In experiments on CdSe (F-43m), the Young's modulus is 53 GPa (film, on GaSb (211)B substrate, nanoindentation). In experiments on CdSe (P63mc), the shear modulus is 15.3 GPa and the Poisson's ratio is 0.37. We ran PET-OMAD-S+D3(BJ) (machine-learned potential) on cubic CdSe (F$\bar{4}$3m) and found that its shear modulus (Hill average) is 13.61 GPa, its Young's modulus (Hill average) is 37.77 GPa, its elastic constant C11 is 66.12 GPa, its elastic constant C12 is 51.42 GPa, its elastic constant C44 is 20.53 GPa and its Poisson's ratio (Hill average) is 0.388.
We ran MACE-MPA-0 (machine-learned potential) on ZrGe$_{2}$Si$_{3}$N$_{8}$ (Pm) and found that its shear modulus (Hill average) is 40.21 GPa, its Young's modulus (Hill average) is 111.7 GPa, its highest zone-centre vibration of the computed cell is 873.9 cm⁻¹, its energy of mixing from Ge3Si3N8 and Zr3Si3N8 in the Pm structure is 38.60 meV/atom, its Poisson's ratio (Hill average) is 0.389 and its longitudinal speed of sound in a polycrystal is 7.288 km/s.
We ran PET-MAD-S 1.6 (machine-learned potential) on Cs$_{2}$LiGaH$_{6}$ (P$\bar{3}$m1) and found that its shear modulus (Hill average) is 11.82 GPa, its Young's modulus (Hill average) is 29.10 GPa, its elastic constant C11 is 34.59 GPa, its elastic constant C12 is 14.34 GPa, its elastic constant C13 is 0.23 GPa and its elastic constant C33 is 64.70 GPa.
When PtPd$_{2}$Ni$_{3}$Si$_{3}$ (Amm2) is calculated with MACE-MPA-0 (machine-learned potential), the shear modulus (Hill average) is 60.76 GPa and the Young's modulus (Hill average) is 164.0 GPa.
When Fe$_{3}$Ni$_{4}$ (R3m) is calculated with EAM (force field), the shear modulus (Hill average) is 54.85 GPa, the Young's modulus (Hill average) is 146.4 GPa, the elastic constant C11 is 268.9 GPa, the elastic constant C12 is 104.9 GPa, the elastic constant C13 is 72.24 GPa and the elastic constant C33 is 291.2 GPa.
When ZrFe$_{6}$Si$_{3}$Ge$_{3}$ (P3m1) is calculated with MACE-MPA-0 (machine-learned potential) (remark: not the ground state), the shear modulus (Hill average) is 91.21 GPa, the Young's modulus (Hill average) is 228.0 GPa, the highest zone-centre vibration of the computed cell is 377.8 cm⁻¹, the energy of mixing from ZrFe6Ge6 and ZrFe6Si6 in the P6/mmm structure is 14.77 meV/atom, the Poisson's ratio (Hill average) is 0.250 and the longitudinal speed of sound in a polycrystal is 6.194 km/s.
When Ta$_{2}$NbAl$_{9}$ (C2/m) is calculated with SevenNet-0 (machine-learned potential), the shear modulus (Hill average) is 26.41 GPa and the Young's modulus (Hill average) is 74.13 GPa.
We ran PET-MAD-S 1.6 (machine-learned potential) on ZnGeN$_{2}$ (R3m) and found that its shear modulus (Hill average) is 88.71 GPa, its Young's modulus (Hill average) is 224.6 GPa, its elastic constant C11 is 304.5 GPa, its elastic constant C12 is 107.5 GPa, its elastic constant C13 is 71.06 GPa and its elastic constant C33 is 330.6 GPa.
We ran MACE-MPA-0 (machine-learned potential) on Nb3CoNi7 (Cm) and found that its shear modulus (Hill average) is 94.08 GPa, its Young's modulus (Hill average) is 246.4 GPa, its highest zone-centre vibration of the computed cell is 237.8 cm⁻¹ and its energy of mixing from Nb3Co8 and Nb3Ni8 in the C2/m structure is -3.810 meV/atom.
When Hf$_{2}$Nb$_{4}$B$_{4}$C (C2) is calculated with PET-OMat-S (machine-learned potential), the shear modulus (Hill average) is 133.4 GPa, the Young's modulus (Hill average) is 326.4 GPa, the highest zone-centre vibration of the computed cell is 661.5 cm⁻¹ and the energy of mixing from Hf2Nb4C5 and Hf2Nb4B5 in the C2 structure is -18.03 meV/atom.
When Au$_{3}$NbSe$_{4}$ (P$\bar{4}$3m) is calculated with PBE, the shear modulus (Hill average) is 16.56 GPa, the Young's modulus (Hill average) is 42.18 GPa, the elastic constant C11 is 61.63 GPa, the elastic constant C12 is 15.72 GPa and the elastic constant C44 is 13.28 GPa.
We ran PET-OMat-S (machine-learned potential) on HfCoNiSi$_{2}$ (I$\bar{4}$m2) and found that its shear modulus (Hill average) is 81.41 GPa, its Young's modulus (Hill average) is 212.0 GPa, its elastic constant C11 is 252.9 GPa, its elastic constant C12 is 124.1 GPa, its elastic constant C13 is 145.8 GPa and its elastic constant C33 is 276.1 GPa.